| Crystal | System | Functional | Remark | Core-level Ir 4f7/2 binding energy (from the Fermi level, calibrated to one measured line) [eV] | Core-level Ir 4f7/2 binding-energy shift (relative to the substrate's own line) [eV] | Initial-state part of the Ir 4f7/2 shift (relative to the substrate's own line) [eV] | Final-state (screening) part of the Ir 4f7/2 shift (relative to the substrate's own line) [eV] |
|---|---|---|---|---|---|---|---|
| bare Ir(111) | surface Ir atom (bonded to 9 Ir, and to C and Al of the adsorbate; 0.2 Å above the adsorbate-free surface's top heavy atom) beside the adsorbed product of the step AlHMe2 → AlMe2* + H*, coverage 0.98 per nm² | r2SCAN ΔSCF on r2SCAN+rVV10 geometries | its lab check passed, but had no case like this; the product may have lower forms | 60.58 | -0.23 | -0.41 | 0.18 |